crystal & symmetry & functional & inversion energy by G0W0 (negative if inverted) [eV] & margin of the class by G0W0 [eV] \\
\hline
trigonal Ge$_{3}$Te$_{2}$Se & P$\bar{3}$m1, no. 164 & G₀W₀@HSE06 with spin-orbit coupling & 0.28 & 0.28 \\